Computed values

formula & space group & system & theory & remark & result \\
\hline
L12-ordered Fe$_3$Pt & - & Sn on the Pt site (Sn$_{Pt}$), substituted fraction x = 1/8 & DFT-PBEsol & - & cell parameter a 3.677 Å; ⟨d$_{NN}$⟩ (dopant site, 12-fold coordination) 2.633 Å; relative variation of the volume per atom 0.290 % \\
orthorhombic YIrGa(001) surface & No. 62 & 7.7 Å thin film & DFT (LDA) & - & density of electronic states g(E) within roughly 0.2 eV on either side of the Fermi level 0.831 states/eV per atom \\
tetragonal Mg$_5$La$_2$Y(110) surface & No. 139 & 5.2 Å thin film & PET-MAD-S 1.6 (machine-learned potential) & - & surface energy per unit area 0.81 J/m^2 \\
rhombohedral perovskite lanthanum gallate & - & Sr on the La site (Sr$_{La}$), substituted fraction x = 1/8 & HSE03 & doubtful & net magnetic moment of the simulation cell (spin only) 1 Bohr magnetons \\
trigonal InGa$_3$P$_3$Sb & No. 156 & Mg on the Ga site (Mg$_{Ga}$) (next to 1 P and 3 Sb), substituted fraction x = 1/12 & r2SCAN+rVV10 & doubtful: the moment doesn't fit the electron count, so bands are partly filled on this k-mesh & net magnetic moment of the simulation cell (spin only) 0.556 Bohr magnetons; largest atomic spin magnetic moment 0.077 Bohr magnetons \\
GaAl5P3As3 & Pm & neutral H interstitial, 24-atom cell & DFT-HSE06 & - & calculated maximum bandgap in the neighbourhood of the Fermi energy 1.460 eV; calculated electronic gap between occupied and empty levels 0.000 eV \\
trigonal SrMnTeO$_6$(11$\bar{2}$0) surface & No. 149 & 5.1 Å thin film & DFT-PBEsol & - & electron affinity (EA) 5.34 eV \\
Si3Ge5 & Amm2 & - & DFT-r2SCAN & - & highest Γ-point phonon frequency of the simulation cell 430.5 cm^-1; enthalpy of mixing ΔH$_{mix}$ with respect to pure I4/mmm silicon and I4/mmm germanium 13.74 meV per atom \\
trigonal La$_2$Pd$_4$InAl & No. 164 & Sn on the In site (Sn$_{In}$), substituted fraction x = 1/4 & AM05 & - & density of electronic states g(E) within roughly 0.4 eV on either side of the Fermi level 0.566 states/eV per atom \\
2H-barium nickelate(11$\bar{2}$0) surface & - & 11.2 Å thin film & DFT (LDA) & doubtful: it includes the strain energy of another functional's geometry & surface energy per unit area 0.99 J/m^2 \\
B1 cadmium(II) oxide & - & Lu on the Cd site (Lu$_{Cd}$), Lu doping level: 12.5% & DFT-r2SCAN & - & cell parameter a 4.756 Å; ⟨d$_{NN}$⟩ (dopant site, 6-fold coordination) 2.285 Å; relative variation of the volume per atom 2.031 % \\
tetragonal Cs$_2$PdH$_2$ & No. 139 & neutral H vacancy (V$_{H}$), 25-atom supercell, referenced to the pure elements & MACE-MPA-0 (machine-learned potential) & - & formation energy 1.25 eV \\
CaInGe & P63/mmc & - & DFT-r2SCAN & - & cell parameter a 4.460 Å; c-axis lattice parameter 17.64 Å \\
hexagonal Ti$_2$AlO & No. 194 & neutral Ti vacancy (V$_{Ti}$), 32-atom supercell, referenced to the pure elements & DFT-r2SCAN & - & formation energy 2.08 eV \\
RuNi8 & I4/mmm & (101) surface, 12.7 Å film & DFT-HSE06 & doubtful: the cells may be in different spin or electronic states, so their differences needn't come from the stated change & electron work function 4.39 eV \\
trigonal Hf$_3$VC$_2$As$_2$ & No. 156 & neutral vanadium-on-Hf antisite defect (site 2 of 3), 32-atom supercell, referenced to the pure elements & PET-OMAD-S (machine-learned potential) & - & formation energy 1.43 eV \\
Cl4 Ga1 O1 Ta1 & - & Br substituting for Cl (Br(Cl)) in a sheet, 1 in 16 & HLE17 & - & electron affinity (EA) 6.65 eV \\
tetragonal Y$_4$ScP$_5$ & No. 87 & neutral native Y interstitial (Y$_{i}$), 30-atom supercell, referenced to the pure elements & DFT-PBEsol & - & formation energy 2.45 eV \\
orthorhombic Er$_4$Co$_4$BC$_3$ & No. 69 & - & DFT-HSE06 & - & calculated VBM–CBM gap 0.00 eV \\
NiSnBi & - & (11$\bar{2}$0)-oriented slab, slab thickness of about 8 Å, indexed in the ordered cell, Sn atoms nearest the surface replaced with Sb & vdW-DF-cx & - & electron work function 4.21 eV \\
Au2Sn2Sb & Cmc21 & Pb substituting for Sn (next to 3 Au and 1 Sb), 1 in 12 & r2SCAN+rVV10 & - & density of electronic states g(E) within roughly 0.4 eV on either side of the Fermi level 0.381 states/eV per atom \\
RuMoTi$_2$Sr$_4$O$_{12}$ & I4/mmm & - & DFT-HSE06 & - & conduction-band effective mass 1.05 m₀ \\
monoclinic Be$_2$Zn$_4$TeSe$_5$ & No. 8 & - & DFT-PBEsol & - & cell volume per atom 21.4 Å³ per atom \\
MgTe2 & Pnnm & (010) surface, 10.6 Å film & DFT-HSE06 & - & calculated lowest direct bandgap 1.429 eV \\